DFT results

Task: estimate the PBE result for Ba2ZrSnO6 (P4/mmm).
Answer: electron effective mass 0.30 m_e